Task: estimate the r2SCAN+SOC result for the (110) surface of Heusler ScPd2Al (Fm-3m) (8.9 Å film).
Answer: work function 4.00 eV